Simulation summary

## orthorhombic perovskite NbKO3, Amm2 symmetry before relaxation
DFT-PBE results
calculated minimum vertical band gap: 3.068 eV

## BiSrCa [Imm2, #44]
PET-MAD-S 1.6 (machine-learned potential) results
cell volume per atom: 36 Å^3/atom